Calculated properties

H-atom loss on electron ionization of gaseous AlHI (products: AlI⁺ + H + 2 e⁻) / r2SCAN-D4//ωB97X-D3(BJ) (remark: not checked against measurements) / thermodynamic energy threshold E_thr at 0 K: 10.30 eV
gas-phase DEA channel Pt(C2H4)(CO)3 + e⁻ → Pt(CO)3⁻ + C2H4 / ωB97M-V//ωB97X-D3(BJ) (remark: not checked against measurements) / thermodynamic energy threshold E_thr at 0 K: -0.78 eV
otherwise H-covered Si(110), band of the Si-H stretch of SiH bonded to three Si (2 modes per cell) at the reacting site before the step Cl* + H* → HCl(g) (at two bonded surface atoms (Ge-Cl and Ge-H)), 1.3 nm² cell / DFT-PBEsol (remark: not checked against measurements) / surface-normal component of the infrared intensity per cell: 8.6 km/mol
a-Si3N4 surface bearing 4.3 NH2 groups and 4.3 NH groups per nm², reaction Zr(NMe2)4 → ZrC8H24N4* (in which the surface's N-Si bond parts; Zr(NMe2)4 = tetrakis(dimethylamido)zirconium), 1.16 nm² cell / HSE06-D3(BJ)//r2SCAN+rVV10 (remark: not checked against measurements; its edge-sharing tetrahedra may be unusually reactive; one patch of a glass that a learned potential made; other bonds change too; the slab has a lower form) / adsorbed-product state energy with respect to the isolated reactants (with annealing of the surface): -2.03 eV
non-crystalline Ga-Zn oxide of metal composition Ga:Zn = 5:1, O atom (bonded to 2 Ga and 1 Zn; 3.90 Å from the defect) at interstitial H (charge -1; as H on metal; nearest metals Ga at 1.5 Å, Ga at 2.0 Å, Ga at 3.2 Å, Zn at 3.3 Å and Ga at 3.6 Å) / DFT (r2SCAN) (remark: such values missed their lab check; a learned potential made the glass; usually not the lowest form at this charge; includes a lasting rearrangement of the glass) / C_Q (e²qQ/h) of ¹⁷O: 4.48 MHz / EFG asymmetry parameter η: 0.69
a-In–Ga–Zn–O with cation ratio In:Ga:Zn = 2:3:1, Zn atom (neighbours O at 1.87, 1.93 and 1.99 Å; nearest metal Ga at 3.06 Å; 2.1 Å from the defect) at an O vacancy holding one H (charge 0; as H on metal; the missing O was bonded to 2 Ga and 1 Zn; nearest metals Zn at 2.1 Å, In at 2.1 Å, In at 2.5 Å, Ga at 3.2 Å and Ga at 3.6 Å) / DFT (r2SCAN) (remark: a learned potential made the glass; this form is never the stable one in HSE06) / l = 0 component of the spin population in the atom's PAW augmentation sphere: 0.006 electrons / p-projected spin density integrated over the atomic PAW sphere: 0.012 electrons / net spin of d character in the atom's projector augmented-wave sphere: 0.012 electrons
amorphous InGaZnO4, Ga atom (with a share of the trapped electrons; neighbours O at 1.89 and 1.95 Å; H at 1.62 Å; nearest metal In at 2.61 Å; 1.59 Å from the defect) at an O vacancy holding one H (charge -1; as H on metal; the missing O was bonded to 1 In, 1 Ga and 1 Zn; nearest metals In at 1.5 Å, Ga at 1.6 Å, Ga at 2.6 Å, Ga at 3.5 Å and Ga at 3.6 Å) / DFT (r2SCAN) (remark: not checked against measurements; a learned potential made the glass; the structure isn't a minimum in HSE06; metals trap two of the electrons, and in HSE06 such forms are almost never as stable as charge +1; without the cell's charged background, about 0.2 eV higher per unit of positive charge; with the core hole its sign may differ) / initial-state Ga 1s core-level shift (CLS) from the mean Ga binding energy in the defect-free film: 0.05 eV / initial-state gallium 1s core-electron binding energy minus that of the same atom without the defect: 0.22 eV
IrAl (Pm-3m), free-standing (110) nanofilm (thickness 1.06 nm), 5 atomic layers, with 7.9 N atoms/nm² adsorbed in an ordered layer on the top face, 300 K, current along [001], by projection on atomic spheres / DFT (r2SCAN) (remark: the adsorbed layer is unstable against desorbing as molecules) / fraction of the ballistic conductance carried by the adsorbed N atoms: 8.0 % / G_layer/G_total (ballistic, layer 1 from the top, Al/Ir): 26.7 % / G_layer/G_total (ballistic, layer 2 from the top, Al/Ir): 12.2 % / G_layer/G_total (ballistic, layer 3 from the top, Al/Ir): 10.3 % / G_layer/G_total (ballistic, layer 4 from the top, Al/Ir): 16.0 % / G_layer/G_total (ballistic, layer 5 from the top, Al/Ir): 26.8 %